## ordered CdS<sub>0.25</sub>Te<sub>0.625</sub>Se<sub>0.125</sub> (space group P1)
DFT-r2SCAN results
mean atomic volume: 31.7 A^3/atom

## CdCN<sub>2</sub> (space group R-3m)
PET-OMat-S (machine-learned potential) results
average κ<sub>L</sub> at 300 K: 4.352 W m⁻¹ K⁻¹
κ<sub>L</sub> perpendicular to c at 300 K: 3.723 W m⁻¹ K⁻¹
κ<sub>ph</sub> ∥ c at 300 K: 5.611 W m⁻¹ K⁻¹
isotopically pure lattice thermal conductivity κ<sub>pure</sub> at 300 K, averaged over x, y and z: 4.373 W m⁻¹ K⁻¹